crystal; symmetry; theory; mean atomic volume [Å³ per atom]
Lu₂CuRuO₆; #14; r²SCAN; 11.4
Sc2Fe2Si2C; C2/m; r²SCAN; 13.6
In₃GaP₄; #121; r²SCAN; 24.3
YVI₆; #146; r2SCAN+rVV10; 38.4